DFT results

DFT-LDA predicts that an anatase-type TiO<sub>2</sub>–SiO<sub>2</sub> superlattice with (001) stacking (3 and 1 cation planes in turn, stress-free, space group C2, the ideal anatase cell's axes a ≤ b) (remark: not checked against measurements) has an avg. Ti polar shift ∥ a of 0.014 Å, an average Ti polar off-centering along b of 0.014 Å, an average polar displacement of Ti along c of 0.000 Å and an ionic polarisation (point-charge model, formal valences) of 1.9 μC/cm2.

DFT-LDA predicts that SrTiO<sub>3</sub> (perovskite, 4 f.u. cell, 1 Zr in place of Ti) ((001) film clamped to the lattice of LaNiO3, space group P4, pseudocubic axes a ≤ b) (remark: not checked against measurements; for one orientation of the dopants; omits the quantum motion that keeps real SrTiO3 non-polar; includes local shifts around the defects) has an avg. Ti polar shift ∥ a of 0.000 Å, an average Ti polar off-centering along b of 0.000 Å and an average polar displacement of Ti along c of 0.127 Å.